[HSE06] rhombohedral perovskite BiAlO₃: theoretical VBM–CBM gap = 4.1 eV
[HSE06] pyrochlore Ca₂Nb₂O₇: theoretical direct band gap = 2.93 eV